DFT results

Crystal  Space group  System  Functional  Remark  Result
VW3Cr4  P4/mmm  (110) surface, 4.2 Å film  HSEsol  -  workfunction 4.84 eV
In₇P₂As₂Sb₃  Cm, no. 8  C-for-As substitution (C_As) (site 2 of 2), 1/6 substitution  DFT-LDA  doubtful: it includes the strain energy of another functional's geometry  substitutional energy 3.36 eV
Ruddlesden-Popper Cu₂K₃F₇  -  neutral vacant K site (Va_K) (12-fold site), supercell of 24 atoms  GGA-PBEsol  -  density of electronic states g(E) within roughly 0.4 eV on either side of the Fermi level 0.312 states/eV per atom; total magnetization of the cell 0.009 Bohr magnetons; maximum site-projected spin moment 0.277 Bohr magnetons
Bi₂Sb₂S₃  R3̄m, no. 166  neutral S on the Sb site (S_Sb), pure-element reservoirs, 28-atom supercell  rVV10  -  formation energy -0.15 eV
ZnNi₃O₇  R3̄, no. 148  S-for-O substitution (S_O) (next to 3 Ni), 1/28 substitution  DFT-LDA  doubtful: it includes the strain energy of another functional's geometry  substitutional energy 1.20 eV
CdPbOCl₂  P2₁/c, no. 14  (010) slab, film 18.1 angstroms in thickness  HSEsol  -  calculated band gap 4.42 eV
IrZr₃Hf₃Sb₂  P31m, no. 157  neutral Zr on the Hf site (Zr_Hf), pure-element reservoirs, 27-atom supercell  PET-OMat-S (machine-learned potential)  -  formation energy -0.05 eV
SnZnAsSb  I2₁2₁2₁, no. 24  -  r²SCAN+D3(BJ)  doubtful: it includes the strain energy of another functional's geometry  ΔEf -0.14 eV/atom